Formula & Space group & Method & Remark & KY$_2$MnO$_5$–KLa$_2$MnO$_5$ mixing energy (Immm endmembers as reference) [meV/atom] \\
\hline
KLaYMnO5 & Imm2 & HISS & doubtful: the cell and its end members may not have kept one structure & 13.83 \\